Calculated properties

- AgAl$_3$Cu$_2$Sc$_2$Zr in Amm2, No. 38: GGA-PBEsol intrinsic resistivity at 300 K 53.5 μΩ-cm
- Ni$_8$PdPt in P4/m, No. 83: EAM (force field) shear modulus (VRH average) 69.87 GPa, polycrystalline Young's modulus (Hill) 186.6 GPa, highest zone-center phonon frequency of the computed cell 293.6 1/cm, alloy formation enthalpy from the I4/m parent compounds PtNi$_4$ and PdNi$_4$ 4.667 meV per atom, VRH Poisson's ratio 0.336, longitudinal wave velocity of the polycrystalline aggregate 5.042 km/s
- Co$_3$Zn in P4/mmm, No. 123: MACE-MPA-0 (machine-learned potential) shear modulus (VRH average) 84.17 GPa, polycrystalline Young's modulus (Hill) 216.8 GPa, single-crystal elastic constant C11 277.2 GPa, single-crystal elastic constant C12 71.15 GPa, single-crystal elastic constant C13 149.2 GPa, single-crystal elastic constant C33 247.5 GPa
- HfNbSnTi in P4mm, No. 99: r²SCAN mean atomic volume 19.5 Å3/atom